Computed values

Crystal & Symmetry & Method & Result \\
\hline
ZnBeSe2 & I-42d & r2SCAN & basal-plane hole effective mass 0.65 mₑ; hole effective mass along the c axis 0.64 mₑ \\
KLiBe$_{2}$Cl$_{6}$ & R-3, rhombohedral & r2SCAN+rVV10 & basal-plane hole effective mass 7.4 mₑ; hole effective mass along the c axis 17 mₑ \\
Ba$_{2}$OS & Pmn2$_{1}$, orthorhombic & r2SCAN+rVV10 & effective mass of holes in the a direction 0.50 mₑ; m$_{h}$* along b 1.4 mₑ; hole effective mass along the c axis 7.3 mₑ \\
Ca$_{2}$AlNbO$_{6}$ & C2/m, monoclinic & r2SCAN & m$_{h}$* along b 1.2 mₑ; hole effective mass along the c axis 1.3 mₑ; hole effective mass perpendicular to the bc plane 20 mₑ \\
Li$_{2}$BeSiTe$_{4}$ & I-4, tetragonal & r2SCAN+rVV10 & basal-plane hole effective mass 0.62 mₑ; hole effective mass along the c axis 0.41 mₑ \\
Sc$_{3}$GaTe$_{6}$ & Cmc2$_{1}$, orthorhombic & r2SCAN+rVV10 & effective mass of holes in the a direction 0.20 mₑ; hole effective mass along the c axis 0.89 mₑ; m$_{h}$* along b 4.4 mₑ \\
BaVSi2O7 & I4/m & r2SCAN+U & basal-plane hole effective mass 8.5 mₑ \\
Sr$_{2}$Cu$_{3}$O$_{5}$ & Cmmm, orthorhombic & r2SCAN & effective mass of holes in the a direction 0.33 mₑ; m$_{h}$* along b 0.87 mₑ \\
CuCrSnSe$_{4}$ & Imma, orthorhombic & r2SCAN & effective mass of holes in the a direction 0.66 mₑ; hole effective mass along the c axis 0.72 mₑ; m$_{h}$* along b 1.4 mₑ \\
C$_{10}$H$_{10}$Cl$_{5}$FeN$_{2}$ & Ama2, orthorhombic & r2SCAN+rVV10 & effective mass of holes in the a direction 1.1 mₑ; m$_{h}$* along b 21 mₑ \\
C$_{16}$H$_{28}$N$_{2}$O$_{16}$S$_{2}$ & P-1, triclinic & r2SCAN+rVV10 & m$_{h}$* along b 7.6 mₑ \\
potassium sulfhydrate (KSH) & P2$_{1}$/m, monoclinic & r2SCAN & m$_{h}$* along b 1.7 mₑ; hole effective mass along a direction 14° from [101] 2.2 mₑ; hole effective mass along a direction 9° from [10−1] 2.3 mₑ \\